Simulation summary

According to rev-vdW-DF2, GaCl₃ on the bare RuAl(110) surface (coverage 1.00 per nm², reacted: split into GaCl (on Ru) and 2 × Cl (on Al and Ru), 2 Ga-Cl bonds opened) has a shortest bond from adsorbate Ga to surface Ru of 2.41 Å.